DFT results

We ran r²SCAN and r²SCAN+rVV10 on SrV2O2F8 [C2/m] (remark: has imaginary modes) and found that its ion-clamped dielectric constant is 2.42, its refractive index is 1.56, its birefringence magnitude is 0.030, its sub-bandgap reflectance is 0.047, its electronic polarisability is 14.2 Å³ per formula unit and its largest ωLO among the polar modes is 1139 1/cm.
We ran r²SCAN+U and PBEsol+U on A-site-ordered perovskite Fe4Cu3ErO12 and found that its largest ωLO among the polar modes is 614 1/cm.
We ran r²SCAN on the Sc 2p core level of ScMgPdGa [F-43m] (reference: scandium, in space group 194) and found that its Fermi-level-referenced binding energy (BE) is 398.61 eV, its ΔBE is 0.31 eV, its initial-state core-level shift is 0.14 eV and its core-level shift due to final-state effects is 0.16 eV.
When orthorhombic GeSeS [No. 25] is calculated with HSE06 with spin–orbit coupling, the undoped thermopower S at 600 K with relaxation time inversely proportional to the DOS is -729 uV/K and the undoped thermopower S at 900 K with relaxation time inversely proportional to the DOS is -474 uV/K.
We ran PBEsol with spin–orbit coupling on hexagonal SnPdY [No. 189] and found that its median phonon energy weighted by contribution to the resistivity at 77 K is 11 meV.
When rhombohedral Hf7Ca2O16 [No. 148] is calculated with r²SCAN, the Ca root mean square displacement (1D RMSD) at 0 K is 0.049 angstrom, the Hf root mean square displacement (1D RMSD) at 0 K is 0.027 angstrom and the O root mean square displacement (1D RMSD) at 0 K is 0.054 angstrom.
We ran r²SCAN on orthorhombic Cr2Zr [No. 63] and found that its vibrational free energy at 50 K is 32 meV/atom, its vibrational free energy at 100 K is 29 meV/atom, its vibrational free energy at 200 K is 12 meV/atom, its vibrational free energy at 298 K is -16 meV/atom, its vibrational free energy at 600 K is -144 meV/atom and its vibrational free energy at 1000 K is -374 meV/atom.
We ran HSE06 with spin–orbit coupling on electrons in MgGaRhO4 [Imma] and found that its maximum PF/τ at 300 K with a Seebeck coefficient of at least 100 μV/K in magnitude is 3.0 ×10¹⁰ W/(m K² s) and its maximum PF/τ at 600 K with a Seebeck coefficient of at least 100 μV/K in magnitude is 27 ×10¹⁰ W/(m K² s).